Within DFT (r2SCAN), KB₃O₅ in Cc, no. 9 is found to have a net magnetic moment μ of 0.0 Bohr magnetons per atom. BaTeO₂ in C2/m, no. 12 was studied in HSEsol, where its net magnetic moment μ equals 0.0 Bohr magnetons per atom. Fe₆N₅ in R-3m, no. 166 was studied in DFT (r2SCAN), where its net magnetic moment μ equals 0.0 Bohr magnetons per atom. NaRh₂Zn₃ in P6/mmm, no. 191 was studied in DFT (r2SCAN) (remark: the magnetic order is undecided), where its net magnetic moment μ equals 0.0 Bohr magnetons per atom. Within r2SCAN+D4, AlSe6Br3 in P-1 is found to have a net magnetic moment μ of 0.0 Bohr magnetons per atom. Within DFT (r2SCAN), NaLiGeO₃ in Cc, no. 9 is found to have a net magnetic moment μ of 0.0 Bohr magnetons per atom. Cs₂Li₂Ge in P-3m1, no. 164 was studied in DFT (r2SCAN), where its net magnetic moment μ equals 0.0 Bohr magnetons per atom. Within DFT (r2SCAN), Pb₂CdF₆ in P-62m, no. 189 is found to have a net magnetic moment μ of 0.0 Bohr magnetons per atom. Within DFT (r2SCAN), ZrRu₂B in Fm-3m, no. 225 is found to have a net magnetic moment μ of 0.0 Bohr magnetons per atom. Tl4Pb3Te2Se3 in R-3m was studied in r2SCAN+rVV10, where its net magnetic moment μ equals 0.0 Bohr magnetons per atom. ordered NbBr₃.₅Cl₀.₅ in Cc, no. 9 was studied in r2SCAN+D4, where its net magnetic moment μ equals 0.0 Bohr magnetons per atom. Within r2SCAN+rVV10, Tl2AgTaS4 in Fddd is found to have a net magnetic moment μ of 0.0 Bohr magnetons per atom.